Calculated properties

[r²SCAN] NbTa4C5 (space group C2/m, #12), (100) surface, 13.7 Å slab: electronic DOS in a window of about ±0.2 eV centered on the Fermi energy = 0.250 states/eV per atom
[r²SCAN] Ir2MgSi (space group Fm-3m, #225), (110) surface, 4.2 Å slab: electronic DOS in a window of about ±0.2 eV centered on the Fermi energy = 0.679 states/eV per atom
[GGA-PBEsol] W6Ti (space group C2/m, #12): electronic DOS in a window of about ±0.2 eV centered on the Fermi energy = 0.483 states/eV per atom
[rSCAN] Al2GaTi3, slab cut parallel to the (001) plane, ~14 Å thick ({101} of the parent tetragonal lattice), outermost Al replaced by Sn: electronic DOS in a window of about ±0.2 eV centered on the Fermi energy = 0.774 states/eV per atom
[r²SCAN] MoZrN2 (space group P-6m2, #187): electronic DOS in a window of about ±0.2 eV centered on the Fermi energy = 0.353 states/eV per atom, average band velocity magnitude at EF = 2.546 10⁵ m/s
[GGA-PBEsol] AlCo (space group R-3m, #166), (10-10) surface, 4.7 Å slab: electronic DOS in a window of about ±0.2 eV centered on the Fermi energy = 0.751 states/eV per atom, spin polarization near the Fermi level = -27.19 %, highest spin moment of any atom = 1.384 μB
[GGA-PBE] Ti2PBr (space group P-6m2, #187) (remark: doubtful): electronic DOS in a window of about ±0.2 eV centered on the Fermi energy = 0.353 states/eV per atom
[GGA-PBEsol] Mo3TiCN (space group Imm2, #44), (010) surface, 4.2 Å slab: electronic DOS in a window of about ±0.2 eV centered on the Fermi energy = 0.656 states/eV per atom
[GGA-PBEsol] MnO, (001) film, about 11 Å thick (remark: not the ground state): electronic DOS in a window of about ±0.2 eV centered on the Fermi energy = 0.330 states/eV per atom, spin polarization near the Fermi level = 37.92 %, highest spin moment of any atom = 4.573 μB
[GGA-PBEsol] MoTa (space group Cmmm, #65), (100) surface, 9.7 Å slab: electronic DOS in a window of about ±0.2 eV centered on the Fermi energy = 1.283 states/eV per atom
[GGA-PBEsol] In (space group Im-3m), (110) surface, 10.5 Å film (remark: doubtful): electronic DOS in a window of about ±0.2 eV centered on the Fermi energy = 0.464 states/eV per atom
[GGA-PBEsol] RuMo (space group P-6m2, #187), (11-20) surface, 5.5 Å slab: electronic DOS in a window of about ±0.2 eV centered on the Fermi energy = 1.142 states/eV per atom
[GGA-PBE] Nb4TaN5 (space group I4/m, #87), (001) surface, 8.7 Å slab (remark: doubtful): electronic DOS in a window of about ±0.2 eV centered on the Fermi energy = 0.486 states/eV per atom
[optB88-vdW] Ni3Sn (space group P63/mmc), (0001) surface, 4.3 Å film: electronic DOS in a window of about ±0.2 eV centered on the Fermi energy = 1.457 states/eV per atom
[GGA-PBE] rock-salt ZrN (space group Fm-3m), (110) surface, 9.8 Å film: electronic DOS in a window of about ±0.2 eV centered on the Fermi energy = 0.373 states/eV per atom
[GGA-PBEsol] PdCo, slab cut parallel to the (001) plane, ~9 Å thick ({311} of the parent cubic lattice), outermost Pd replaced by Pt: electronic DOS in a window of about ±0.2 eV centered on the Fermi energy = 1.207 states/eV per atom, spin polarization near the Fermi level = -73.76 %, highest spin moment of any atom = 1.939 μB